Simulation summary

Compound  Case  Theory  Remark  ²H C_Q [MHz]  Electric field gradient asymmetry parameter
InGaZnO4 with an amorphous structure  H atom (of a hydroxyl; nearest O at 0.986 and 1.80 Å; its O has Zn at 1.93 Å (which has 4 O), In at 2.08 Å (6 O)) at interstitial H (charge +1; as a hydroxyl; nearest metals Zn at 2.5 Å, In at 2.6 Å, Ga at 3.0 Å, In at 3.0 Å and In at 3.2 Å)  HSE06 on r2SCAN geometries  such values missed their lab check, which had only other elements; a learned potential made the glass; includes a lasting rearrangement of the glass  0.231  0.09